Simulation summary

Formula, Symmetry, System, Functional, E_vac − EF [eV]
CoSc2Si2, P4/mbm, "(100) surface plane, 12.2 Å thick film", HSE, 3.53
SnCu3, -, "film with its surfaces parallel to the (111) planes, ~9 Å thick, outermost Sn replaced by Pt", HSE, 4.90
CaPtAl2, -, "(11-20) film, about 9 Å thick (on the ordered crystal's own axes)", TASK, 3.63
SnCo2U2, P4/mbm, "(100) surface plane, 10.8 Å thick film", PBEsol+SOC, 3.36
CaSbF6, R-3, "(10-10) surface plane, 8.7 Å thick film", LDA, 6.30
GaPtGe, F-43m, "(110) surface plane, 8.4 Å thick film", r²SCAN+SOC, 4.87
AlAu2Pd2, I4/mmm, "(101) surface plane, 8.6 Å thick film", HSE, 4.46
Ti4RhAg, P4/mmm, "(110) surface, 8.5 Å film", r²SCAN, 4.04
VHf4C5, I4/mmm, "(001) surface plane, 11.2 Å thick film", vdW-DF3-opt2, 4.23
Pt2YGe, Pnma, "(001) surface plane, 8.3 Å thick film", HISS, 3.77
Y3PdZn2, P4/mmm, "(110) surface, 5.0 Å film", r²SCAN, 3.20
PdBaP, P-6m2, "(11-20) surface plane, 8.3 Å thick film", GGA-PBEsol, 3.15
Sn2Ta, P6422, "(0001) surface plane, 7.4 Å thick film", GGA-PBEsol, 4.26
InNiPtHf, -, "film with its surfaces parallel to the (110) planes, ~9 Å thick, outermost In replaced by Cd", r²SCAN, 4.25
C14 Ni3Nb2Si, -, "(10-10) surface plane, 4.2 Å thick film", HSE, 3.93
Sc2ZrAl5, I4/mmm, "(100) surface, 10.2 Å film", r²SCAN, 3.82